Calculated properties

r2SCAN run on Sc10Sb3As3 (space group #189) finished: Vzz at the Sb nucleus = 7.89 ×10²¹ V/m², EFG asymmetry parameter η at the Sb site = 0.05, magnitude of the Sb quadrupole coupling constant = 104 MHz, highest zero-field quadrupole resonance frequency of the Sb nuclei = 31.1 MHz, Vzz at the As nucleus = 4.14 ×10²¹ V/m², EFG asymmetry parameter η at the As site = 0.14
r2SCAN run on tin(II) carbonate (space group #62) finished: Vzz at the Sn nucleus = -13.3 ×10²¹ V/m², EFG asymmetry parameter η at the Sn site = 0.41, Vzz at the C nucleus = 2.70 ×10²¹ V/m², EFG asymmetry parameter η at the C site = 0.59
r²SCAN+U run on K2PuSnBr8 (space group #10) finished: Vzz at the K nucleus = -1.34 ×10²¹ V/m², EFG asymmetry parameter η at the K site = 0.78, magnitude of the K quadrupole coupling constant = 1.95 MHz, highest zero-field quadrupole resonance frequency of the K nuclei = 1.07 MHz, Vzz at the Sn nucleus = -10.3 ×10²¹ V/m², EFG asymmetry parameter η at the Sn site = 0.22
r2SCAN run on Y2NiAl6Si4 (space group R-3m) finished: Vzz at the Y nucleus = 0.48 ×10²¹ V/m², EFG asymmetry parameter η at the Y site = 0.00
r²SCAN+rVV10 run on (2,2'-bipyridine)tetrachloroplatinum(IV) (space group #2) finished: Vzz at the N nucleus = -3.36 ×10²¹ V/m², EFG asymmetry parameter η at the N site = 0.21, magnitude of the N quadrupole coupling constant = 1.66 MHz, highest zero-field quadrupole resonance frequency of the N nuclei = 1.33 MHz
r²SCAN+U run on dysprosium chromate (space group #98) finished: Vzz at the Cr nucleus = 10.6 ×10²¹ V/m², EFG asymmetry parameter η at the Cr site = 0.26, magnitude of the Cr quadrupole coupling constant = 38.3 MHz, highest zero-field quadrupole resonance frequency of the Cr nuclei = 19.4 MHz, Vzz at the O nucleus = -4.26 ×10²¹ V/m², EFG asymmetry parameter η at the O site = 0.97
r2SCAN run on La2Au2Sn (space group #71) finished: Vzz at the La nucleus = -5.60 ×10²¹ V/m², EFG asymmetry parameter η at the La site = 0.37, magnitude of the La quadrupole coupling constant = 27.9 MHz, highest zero-field quadrupole resonance frequency of the La nuclei = 5.89 MHz, Vzz at the Sn nucleus = -15.9 ×10²¹ V/m², EFG asymmetry parameter η at the Sn site = 0.00
r2SCAN run on YScPd4Ga2 (space group #187) finished: Vzz at the Ga nucleus = 9.75 ×10²¹ V/m², EFG asymmetry parameter η at the Ga site = 0.00, magnitude of the Ga quadrupole coupling constant = 40.3 MHz, highest zero-field quadrupole resonance frequency of the Ga nuclei = 20.1 MHz
r2SCAN run on Sc2Mg3Cu2 (space group #65) finished: Vzz at the Sc nucleus = 1.56 ×10²¹ V/m², EFG asymmetry parameter η at the Sc site = 0.12, magnitude of the Sc quadrupole coupling constant = 8.30 MHz, highest zero-field quadrupole resonance frequency of the Sc nuclei = 1.78 MHz, Vzz at the Cu nucleus = 5.31 ×10²¹ V/m², EFG asymmetry parameter η at the Cu site = 0.77
r2SCAN run on K2AgAsO4 (space group #82) finished: Vzz at the Ag nucleus = 14.0 ×10²¹ V/m², EFG asymmetry parameter η at the Ag site = 0.00, Vzz at the As nucleus = 0.66 ×10²¹ V/m², EFG asymmetry parameter η at the As site = 0.00, magnitude of the As quadrupole coupling constant = 4.95 MHz, highest zero-field quadrupole resonance frequency of the As nuclei = 2.48 MHz
r2SCAN run on Ca3Pd2In3 (space group P-62m) finished: Vzz at the Ca nucleus = 1.72 ×10²¹ V/m², EFG asymmetry parameter η at the Ca site = 0.54, magnitude of the Ca quadrupole coupling constant = 1.70 MHz, highest zero-field quadrupole resonance frequency of the Ca nuclei = 0.353 MHz, Vzz at the Pd nucleus = 11.7 ×10²¹ V/m², EFG asymmetry parameter η at the Pd site = 0.00
r²SCAN+U run on CeAsO3 (space group #11) finished: Vzz at the As nucleus = -26.7 ×10²¹ V/m², EFG asymmetry parameter η at the As site = 0.10, magnitude of the As quadrupole coupling constant = 201 MHz, highest zero-field quadrupole resonance frequency of the As nuclei = 101 MHz